First-principles data

A surface Mo atom (bonded to H and 10 Mo, and to C of the adsorbate; 0.1 Å above the adsorbate-free surface's top heavy atom; one of 2 alike) beside reacted C2H4 (split into C2H2 (on Mo) and 2 × H (on Mo)) on Mo(110) (clean surface) (coverage 0.89 per nm²) was studied in RPBE ΔSCF on r²SCAN+rVV10 geometries (remark: other products may be lower), where its core-level Mo 3d5/2 binding energy (from the Fermi level, calibrated to one measured line) equals 227.94 eV and its core-level Mo 3d5/2 binding-energy shift (relative to the substrate's own line) equals 0.05 eV. Within HSE06 hybrid DFT, oxygen vacancy near the a-Al2O3/a-In3GaZn2O8 interface (1.4 Å into the amorphous Al2O3 from interface 2, total charge 0, reaction: the O vacancy + H2 → 2 H on its cations) (remark: one path at one site in one model; not checked against measurements) is found to have a reverse barrier of 2.26 eV. The N_{O}-V_{O} complex in monoclinic IGZO in #10 (with its cations ordered, on the O site with 2 Ga + 2 Zn neighbours at a mean 2.03 Å and the O site with 3 In + 1 Zn neighbours at a mean 2.12 Å, net spin 0 μB at charge +3 and 1 μB at charge +2) was studied in HISS (remark: one charge is never the lowest (negative U); a lower electronic state was found; the pair isn't bound at some charges; one vibration describes it poorly; such values missed their lab check), where its Huang Rhys factor (charge +3, from the geometry of charge +2) equals 83, its effective phonon energy (charge +3, along the +3/+2 configuration coordinate) equals 28 meV and its effective phonon energy (charge +2, along the +3/+2 configuration coordinate) equals 39 meV. a supported Ti_4 cluster on bare ZrN(100) (lowest heaped or upright form) was studied in r²SCAN+rVV10 (remark: its magnetic state differs between methods), where its shortest Ti-Ti distance within the cluster equals 2.48 Å, its shortest distance to a surface N atom equals 1.98 Å, its net Bader charge on the cluster equals 0.17 e, its net Hirshfeld spin moment on the cluster equals 4.7 μB and its adhesion energy against the free cluster frozen in this shape (positive if bound) equals 7.64 eV. w-Ga0.75Sc0.25N:Lu with Lu at 16.7% of cation sites (stress-free, one quasi-random Ga28Sc12Lu8N48 cell) was studied in r2SCAN meta-GGA (remark: not checked against measurements), where its electromechanical coupling kt² equals 16.2 %. Within HSE06 (relaxed in HSE06), N on O's site in amorphous In-Ga-Zn oxide (In:Ga:Zn = 2:1:2) (mean over sites) (remark: a learned potential made the glass; not checked against measurements, and a related check on crystals missed) is found to have a transition level below conduction band (0/-1) of 0.79 eV, a transition level above valence band (+1/-1) of 1.70 eV and a transition level above valence band (0/-1) of 1.56 eV. Within r²SCAN+rVV10, the reaction OH* + MeSO3H → O3SMe* + H2O (surface group's replacement) on hydroxylated rutile SnO2(110) (4.7 terminal OH nm⁻², 4.7 bridging OH nm⁻²) (1.29 nm² cell) (remark: not checked against measurements; sensitive to the slab's thickness) is found to have an adsorption energy before reaction (negative if bound) of -0.90 eV, a reaction energy (from the separated reactants to the separated products) of -0.60 eV, a reaction energy (from the separated reactants to the separated products, at the best site found) of -0.71 eV, a reaction energy (from the separated reactants to the adsorbed products, before desorption) of -1.26 eV and a desorption energy of the gaseous product of 0.66 eV. AlEt3 adsorbed on dried amorphous SiO2, with strained, exposed Si and 1.4 free OH per nm² (coverage 0.69 per nm², reacted: split into AlC4H10 (on O) and C2H5 (on Si), 1 Al-C bond opened) was studied in ωB97M-V//r²SCAN+rVV10 (remark: the same calculation in r2SCAN+rVV10 missed its lab check; one small patch, and a learned potential made the glass; counts from the monomer, though the vapour can be largely dimers; the surface is metastable, as it has a lower form; other products may be lower), where its reactive adsorption energy from the gas (negative if exothermic) equals -4.00 eV. Within HSE06 hybrid DFT, the Ti_{Hf}-V_{O} complex in monoclinic hafnia (charge -2, spin 1, on the O site with 4 Hf at a mean 2.20 Å, about C1 symmetry, nucleus: O with 2 Hf at 1.98 to 2.06 Å and 1 Ti at 2.13 Å, 2.13 Å from the atom with the most spin) is found to have a principal ¹⁷O hyperfine value (smallest in size) of 1.11 MHz, a principal ¹⁷O hyperfine value (middle in size) of 2.28 MHz, a principal ¹⁷O hyperfine value (largest in size) of 3.21 MHz and a core-polarization part of the isotropic ¹⁷O hyperfine coupling of -0.28 MHz. A Pd_{Zn} center in wurtzite zinc oxide in #186 (net spin 3 μB at charge +1 and 2 μB at charge 0) was studied in DD-r²SCAN, where its transition level above valence band (+1/0) equals 1.49 eV and its transition level below conduction band (+1/0) equals 1.86 eV. Within GGA-PBEsol, monoclinic P21/c HfO2 with 12.5% cation-site Sc doping and 3.12% of O sites vacant for charge compensation (clamped to the polar phase's (001) plane at +2% biaxial strain, in its own lowest orientation, one quasi-random Hf28Sc4O62 cell) (remark: not checked against measurements) is found to have a mean static permittivity (at fixed strain) of 17.8, a static permittivity normal to the film (at fixed strain, with its long axis in the film's plane and its twofold axis in the film's plane) of 19.5, a mean optical permittivity of 4.86, a lowest principal static permittivity (at fixed strain) of 15.4, a middle principal static permittivity (at fixed strain) of 18.3 and a highest principal static permittivity (at fixed strain) of 19.7. A surface Ni atom (bonded to 6 Al and 3 Ni, and to S of the adsorbate; 0.1 Å below the adsorbate-free surface's top heavy atom) beside intact adsorbed SO2 on clean (110) surface of NiAl (coverage 1.08 per nm²) was studied in RPBE ΔSCF on r²SCAN+rVV10 geometries (remark: its lab check passed, but had no case like this), where its core-level Ni 2p3/2 binding energy (from the Fermi level, calibrated to one measured line) equals 853.01 eV and its core-level Ni 2p3/2 binding-energy shift (relative to the substrate's own line) equals 0.14 eV. Within r²SCAN+rVV10, H2S adsorbate on a bare β-Si3N4(0001) slab (coverage 0.67 per nm², intact) (remark: the surface is metastable, as it has a lower form; at best metastable, as a reacted form is lower in r2SCAN+rVV10) is found to have a shortest bond from adsorbate S to surface Si of 2.31 Å and a largest change in S-H bond length on adsorption of 0.017 Å. A free-standing 0.68 nm thick (110) film of cubic iridium in #225 (5 atomic layers, with 9.5 Cl atoms/nm² adsorbed in an ordered layer on the top face, 300 K, current along [1-10]) was studied in RPBE on rescaled r²SCAN geometries (remark: not checked against measurements; functionals differ widely on its moments; the adsorbed atoms are so close that they probably repel and overlap), where its ballistic conductance per width (Fermi level shifted by -0.2 eV) equals 11.9 G₀/nm, its ballistic conductance per width (Fermi level shifted by -0.1 eV) equals 12.6 G₀/nm, its ballistic conductance per width (Fermi level shifted by +0.1 eV) equals 14.1 G₀/nm and its ballistic conductance per width (Fermi level shifted by +0.2 eV) equals 12.4 G₀/nm. A surface Ru atom (bonded to 9 Ru, and to Co of the adsorbate; level with the adsorbate-free surface's top heavy atom) beside reacted CoCp(CO)2 (split into C6H5CoO (on Ru) and CO (on Ru)) on Ru(0001) (clean surface) (coverage 0.99 per nm²) was studied in r²SCAN+rVV10 (remark: other products may be lower), where its shortest bond length Ru-Ru equals 2.57 Å, its longest bond length Ru-Ru equals 2.73 Å and its bond length Ru-Co (to the adsorbate) equals 2.48 Å. Within GGA-PBEsol, an α-In2Se3-type monolayer of In2S3 (at -1% biaxial strain, uniform polarization reversal at fixed lattice) (remark: not checked against measurements; rough) is found to have a barrier out of a deeper well on the path of 77 meV per 5-atom cell. gaseous WOCl (name: chlorooxotungsten) was studied in r²SCAN-D4//ωB97X-D3(BJ) (remark: the doublet is spin-contaminated, so the true gap may differ much), where its electronic energy of the doublet relative to the quartet equals 0.37 eV. A Li_{Si} center in 3C-silicon carbide in #216 (with the pure elements as reservoirs) was studied in HSE06 hybrid DFT (remark: not checked against measurements), where its formation energy with Fermi level in mid gap equals 6.04 eV, its most stable charge with Fermi level in mid gap equals 0.00 e, its formation energy with Fermi level at valence band top (charge +1) equals 5.68 eV, its formation energy with Fermi level at valence band top (charge 0) equals 6.04 eV, its formation energy with Fermi level at valence band top (charge -1) equals 7.26 eV and its formation energy with Fermi level at valence band top (charge -2) equals 8.95 eV. Within CCSD(T)//ωB97X-D3(BJ), the gas-phase EI fragmentation pathway CrO2Br2 + e⁻ → CrO2Br + Br⁺ + 2e⁻ (remark: not checked against measurements; some of this molecule's thresholds have a large triples correction; spin-contaminated) is found to have a thermochemical threshold energy at 0 K of 14.55 eV. The band of the rock of CH3 bonded to Si (mixed with the rock of NH2 bonded to Al; the 2nd highest in wavenumber of 3 such; 2 modes per cell) at the reacting site after the step N-H* + SiMe3(NMe2) → N-SiMe3* + HNMe2 on AlN(10-10) passivated with one NH2 group on every outermost Al and one H atom on every outermost N (0.9 nm² cell) was studied in GGA-PBEsol (remark: the product may have lower forms), where its harmonic wavenumber (intensity-weighted mean) equals 730 cm-1. Within r2SCAN meta-GGA, a near-interface C dangling bond (three C–Si back bonds) in model 3 of polar-face 4H-SiC/SiO2 after F addition (0.9 Å into the 4H-SiC from interface 2, the C face, (000-1), of 4H-SiC against SiO2) (remark: one site in one model; the site was built around H, so may be tight; a lower structure may be missing; not checked against measurements) is found to have a passivation reaction energy (negative if exothermic) exchanging atoms with F2 molecules (Fermi level at mid-gap of 4H-SiC) of -3.08 eV and a passivation reaction energy (negative if exothermic) from HF, releasing 1/2 H2 (Fermi level at mid-gap of 4H-SiC) of -0.27 eV. Within B2GP-PLYP-D3(BJ)//ωB97X-D3(BJ), the gas-phase ion-pair formation e⁻ + Si(NMe2)3(OH) → Si(NMe2)3⁺ + OH⁻ + e⁻ (remark: not checked against measurements) is found to have a thermochemical threshold energy at 0 K of 8.74 eV. A C_{Ge} center in diamond-cubic germanium in #227 (at the measured lattice, charge 0, atom: Ge with 1 C at 2.10 Å and 3 Ge at 2.50 Å, 2.1 Å from the defect) was studied in r²SCAN ΔSCF (remark: such values missed their lab check; one k-point can split like atoms by about 0.3 eV), where its core-level Ge 2p binding-energy shift (relative to the perfect crystal) equals 0.34 eV, its initial-state part of the Ge 2p shift (relative to the perfect crystal) equals 0.28 eV and its final-state (screening) part of the Ge 2p shift (relative to the perfect crystal) equals 0.06 eV. hexagonal LaPt5 in #191 (r2SCAN structure) was studied in GGA-PBEsol, where its product ρλ of resistivity and mean free path (constant mean free path, along a) equals 13.9 ×10⁻¹⁶ Ω m², its product ρλ of resistivity and mean free path (constant mean free path, along c) equals 7.11 ×10⁻¹⁶ Ω m² and its product ρλ of resistivity and mean free path (constant mean free path, from the conductivity's mean over directions) equals 10.5 ×10⁻¹⁶ Ω m².